Calculated properties

HSE06 run on Pt2Bi3Te in P-3, bromine atom occupying a tellurium lattice site, site fraction 1/6 finished: density of states within about 0.4 eV of the Fermi energy = 0.363 states/eV per atom
HSE06 run on V9Se8 in P1, Cl substituting for Se (site 2 of 8), 1 in 16 finished: density of states within about 0.4 eV of the Fermi energy = 0.321 states/eV per atom
B3PW91 run on Cs3MnH5 in I4/mcm, rubidium atom occupying a cesium lattice site (8-fold site), site fraction 1/12 finished: calculated largest spacing between adjacent energy levels near the Fermi level = 3.640 eV, calculated occupied-unoccupied gap = 3.640 eV, net μ_spin per cell = 20 Bohr magnetons, highest spin magnetic moment among all atomic sites = 4.383 Bohr magnetons
r²SCAN run on Na4C4PN3 in Fmm2 finished: D_calc = 1.654 g/cm3, average distance from each atom to its closest neighbor = 1.691 Å, unit-cell edge length a = 7.684 Å, unit cell dimension b = 10.99 Å, length of lattice vector c = 10.12 Å, average N nearest-neighbor distance = 1.175 Å
r²SCAN run on Hf3Mo2Pd in Cmmm, (010) facet, d_slab = 13.7 Å finished: density of states within about 0.2 eV of the Fermi energy = 0.927 states/eV per atom
r²SCAN-L run on Ni5Si2 in Cccm, (110) surface, 10.0 Å film finished: density of states within about 0.2 eV of the Fermi energy = 0.701 states/eV per atom
r²SCAN run on CoHfF6 in Fm-3m, copper atom occupying a cobalt lattice site, site fraction 1/4 finished: unit-cell edge length a = 8.025 Å, mean dopant–neighbour distance over the 6 closest atoms = 2.028 Å, atomic volume change ΔΩ/Ω_0 = -0.094 %
B3PW91 run on GaSi3C3N in Pm finished: calculated largest spacing between adjacent energy levels near the Fermi level = 4.050 eV, calculated occupied-unoccupied gap = 4.050 eV
PBEsol run on rubidium monouranate in I4/mmm, neutral rubidium self-interstitial, 35 atoms per supercell finished: net μ_spin per cell = 1 Bohr magnetons, highest spin magnetic moment among all atomic sites = 0.226 Bohr magnetons
WC run on Cs2AgAs in Cmcm, neutral Cs vacancy, 32-atom cell, from the pure elements (remark: doubtful: it includes the strain energy of another functional's geometry) finished: E_f = 1.7 eV
HISS run on HfAuZn4 in P6/mmm finished: calculated band-gap energy = 0.0 eV
OFR2 run on Fe3Ir in R-3m, neutral vacant iron site, 32-atom host supercell, Fe-rich regime (remark: doubtful: it includes the strain energy of another functional's geometry) finished: E_f = 2.1 eV
MGGAC run on Zr2TiVC4 in R3m finished: density of states within about 0.4 eV of the Fermi energy = 0.258 states/eV per atom
HSE06 run on cubic zinc dioxide, palladium atom occupying a zinc lattice site, site fraction 1/16 finished: unit-cell edge length a = 4.901 Å, mean dopant–neighbour distance over the 6 closest atoms = 2.196 Å, atomic volume change ΔΩ/Ω_0 = 0.982 %
HSE06 run on Mg3Nb6O11 in P-3m1, P substituting for O (next to 1 Mg and 3 Nb), 1 in 22 finished: calculated largest spacing between adjacent energy levels near the Fermi level = 0.388 eV, calculated occupied-unoccupied gap = 0.000 eV
PBEsol run on BaCaAg2TeSF2 in Imm2 finished: formation enthalpy = -2.0 eV per atom
HSE06 run on ordered K0.6Na0.4I in Immm finished: unit-cell edge length a = 4.806 Å, unit cell dimension b = 6.968 Å, length of lattice vector c = 24.49 Å
HSE06 run on BeCdSe2 in P-4m2 finished: calculated largest spacing between adjacent energy levels near the Fermi level = 2.503 eV, calculated occupied-unoccupied gap = 2.503 eV
HSE06 run on uranium(IV) oxysulfide in P4/nmm, arsenic atom occupying a sulfur lattice site, site fraction 1/8 finished: net μ_spin per cell = 15 Bohr magnetons, highest spin magnetic moment among all atomic sites = 1.694 Bohr magnetons
PET-OMat-S (machine-learned potential) run on Ti4Co7Ge6 in Im-3m, lithium atom occupying a titanium lattice site, site fraction 1/8 finished: energy of substitution = 0.9 eV
r²SCAN+rVV10 run on Pb3SnS4 in Amm2, neutral Sn-on-S antisite (next to 3 Pb and 2 Sn), 24-atom cell finished: calculated occupied-unoccupied gap = 0.000 eV
r²SCAN run on ReSTe in I-4m2 finished: unit-cell edge length a = 7.167 Å, length of lattice vector c = 10.13 Å
r²SCAN run on In3Al3PAs5 in Pm, magnesium atom occupying an aluminum lattice site (next to 3 As and 1 P), site fraction 1/6 finished: energy of substitution = 0.6 eV
r²SCAN+D3(BJ) run on TiZr2TaSe8 in P2/m finished: density of states within about 0.4 eV of the Fermi energy = 0.360 states/eV per atom, Hill-averaged shear modulus G_H = 26.79 GPa, modulus of elasticity (Hill average) = 64.81 GPa, Poisson's ratio from the Hill-averaged bulk and shear moduli = 0.210